Computed values

Crystal; Space group; System; Functional; Conduction band minimum below the vacuum level [eV]
rhombohedral ordered Cd₀.₅Zn₀.₅O; R3m, rhombohedral; (112̄0) surface plane, film 5.1 angstroms in thickness; DFT (PBE); 4.59
tetragonal In₂AlSb₃; I4̄m2, tetragonal; (100) surface plane, film 9.1 angstroms in thickness; rSCAN; 3.94
trigonal Mg₃Zn₂CdO₆; P31m, trigonal; (101̄0) surface plane, film 5.0 angstroms in thickness; DFT (PBEsol); 3.87
orthorhombic IrPdSi₂; Pmn2₁, orthorhombic; (100) surface plane, film 7.0 angstroms in thickness; DFT-LDA; 4.80